DFT results

At the r2SCAN+D3(BJ) level, rock-salt LiCl (space group Fm-3m) (+2% biaxial strain in the (001) plane) shows a strain energy Es of 2.573 meV per atom and a direction-averaged in-plane stress σip (positive for tension) of 1.327 GPa.
At the optB88-vdW level, Ru3TaTi2 (space group Cmmm, No. 65) (under +2.25% shear between [001] and [100]) (remark: doubtful) shows a density of states within about 0.4 eV of the Fermi energy of 0.598 states/eV per atom.